First-principles data

When a surface F atom (bonded to Si of the adsorbate; 0.3 Å above the adsorbate-free surface's top heavy atom) beside reacted SiHCl3 (split into Cl2FHSi (with F from the slab, with no bond to the surface) and Cl (on Si)) on Si(100)-(2×1):F with F–Si–Si–F dimers (coverage = 0.85/nm2) is calculated with r2SCAN+rVV10 (remark: other products may be lower), the F–Si(ads) bond length is 1.59 Å. When the gas-phase dissociative electron attachment e⁻ + Si(SH)4 → Si(SH)3⁻ + SH is calculated with ωB97M-V//ωB97X-D3(BJ) (remark: not checked against measurements), the thermochemical reaction threshold ΔE(0 K) is 1.38 eV. When tetrakis(dimethylamido)hafnium adsorbed on a full inhibitor layer of hexafluoroacetylacetone (enol) (bound by Hhfac → C5HO2F6* + ½ H2; 2.7 per nm²), less one molecule per cell, on bare Cu(111) (1.48 nm² cell, gas at 10 Pa) is calculated with transition-state theory on optB88-vdW//r2SCAN+rVV10 (remark: not checked against measurements; the inhibitors move aside, over an unknown barrier; with estimated vibrations), the log₁₀ of the equilibrium fractional surface coverage of the undissociated molecule at 250 °C, reactions excluded is -3.4. We ran HSE06 ΔSCF on r2SCAN+rVV10 geometries on a Cl atom (bonded to Si; Cl-Si 2.03 Å; one of 4 alike) of intact adsorbed Si2Cl6 on amorphous Al2O3 bearing 7.2 OH groups per square nanometer (coverage = 0.90/nm2) (remark: its lab check passed, but had no case like this; one small patch, and a learned potential made the glass; the surface is metastable, as it has a lower form; a bond of the surface opens) and found that its Cl 2p3/2 binding energy (referenced to the vacuum level of the adsorbate-free surface, calibrated to one measured line) is 204.80 eV. When MoCl5 adsorbed on a full inhibitor layer of aniline (bound by aniline + OH* → C6H6N* + H2O; 2.3 per nm²) on hydroxylated monoclinic ZrO2(-111), with 4.5 bridging OH per nm² (1.33 nm² cell) is calculated with HSE06-D3(BJ)//r2SCAN+rVV10 (remark: not checked against measurements), the energy of molecular adsorption, with negative values meaning bound is -2.68 eV. We ran transition-state theory on rev-vdW-DF2//r2SCAN+rVV10 on the reaction [C5H6O2]H* + Hf(NMe2)4 → [C5H6O2]Hf(NMe2)3* + HNMe2 (Hf(NMe2)4 = tetrakis(dimethylamido)hafnium) at a full inhibitor layer of acetylacetone (enol) (bound by Hacac → C5H7O2* + ½ H2; 2.5 per nm²) on bare Ru(0001) (1.57 nm² cell, gas at 10 Pa) (remark: not checked against measurements; with estimated vibrations) and found that its Arrhenius activation energy referenced to the adsorbed state at 250 °C is 0.55 eV, its log k (base 10, k in s⁻¹) for the surface reaction from the adsorbed state at 250 °C is 3.3, its log10 of the rate constant of the reverse reaction in s⁻¹ at 250 °C is 0.3, its Arrhenius activation energy for desorption of the gaseous product at 250 °C is 0.72 eV, its log10 of the first-order rate constant for desorption of the gaseous product in s⁻¹ at 250 °C is 11.1 and its log10 of the reaction probability at 250 °C is -8.9. We ran B2GP-PLYP-D3(BJ)//ωB97X-D3(BJ) on the gas-phase dissociation InCpMe → InCp + CH3 (remark: not checked against measurements) and found that its energy required to break the bond at T = 0 K is 0.09 eV. When the gas-phase reaction MoO2(Me-amd)2 + H2 → MoO2H(Me-amd) + HMe-amd (Me-amd: N,N'-dimethylacetamidinato) is calculated with PBE0-D3(BJ) (remark: not checked against measurements), the one-step barrier height in enthalpy at 298 K with respect to the free reactants is 100.6 kJ mol⁻¹ and the entropic term ΔS‡ of the one-step barrier at 298 K and 1 bar, measured from separated reactants is -133 J/(mol K).